DFT results

compound & symmetry & system & theory & remark & overall reaction energy per atom removed [eV] \\
\hline
α-AlF$_3$(01-12) (CN = 5 site) & - & reaction Al* + 3 F* + 2 NMe3(g) → Al vacancy + AlF3(NMe3)2(g) at a top Al atom (originally bonded to 5 F), 1.92 nm² cell & HSE06-D3(BJ)//r2SCAN+rVV10 & not checked against measurements & 2.30 \\
(0001) LaF$_3$ & - & reaction La* + 3 F* + 3 Ga(NMe2)3(g) → La vacancy + La(NMe2)3(g) + 3 GaF(NMe2)2(g) at a top La atom (originally bonded to 9 F), 1.33 nm² cell & r2SCAN+rVV10 & this method missed its lab check on which materials etch & 8.67 \\
bulk ZrF4 & C2/c & etch reaction ZrF4(s) + 2 HCOOH(g) → ZrF2(HCOO)2(g) + 2 HF(g) & RPBE//r2SCAN+rVV10 & only r2SCAN+rVV10 has a lab check's verdict & 1.25 \\
surface-fluorinated α-Al$_2$O$_3$(0001), 15.3 F nm⁻² & - & reaction Al* + 3 F* + 2 Hhfac(g) → Al vacancy + AlF(hfac)2(g) + 2 HF(g) at a top Al atom (originally bonded to 3 O and 3 F), 1.37 nm² cell & rev-vdW-DF2//r2SCAN+rVV10 & r2SCAN+rVV10 missed its lab check on which materials etch & 3.18 \\